Simulation summary

r2SCAN meta-GGA gives TiPdAl (space group P63/mmc) a V/N of 15 Å³ per atom.